[r2SCAN] Ba1 In1 O6 Sb1 Sr1 in F-43m: bulk modulus = 153 GPa